First-principles data

r2SCAN+D3(BJ) run on Hf3S5Se (space group P3m1), neutral sulfur-site vacancy (V_{S}) (site 2 of 5), pure-element reservoirs, 36-atom supercell finished: formation energy E_f = 4.70 eV
r2SCAN run on GeSi11 (space group P3m1), neutral silicon-site vacancy (V_{Si}) (site 9 of 11), 36-atom host supercell, Si-rich regime (remark: doubtful: it includes the strain energy of another functional's geometry) finished: formation energy E_f = 4.15 eV
MACE-MPA-0 (machine-learned potential) run on ordered W0.5Mo0.5Ru3 (space group P-6m2), neutral ruthenium-site vacancy (V_{Ru}) (site 1 of 2), pure-element reservoirs, 24-atom supercell finished: formation energy E_f = 2.79 eV
MACE-MPA-0 (machine-learned potential) run on AlGaCu2O4 (space group C2/m), neutral aluminum-site vacancy (V_{Al}), (10-10) biaxial strain ε = +2.4%, 32-atom cell, relative to the pure elements finished: formation energy E_f = 8.82 eV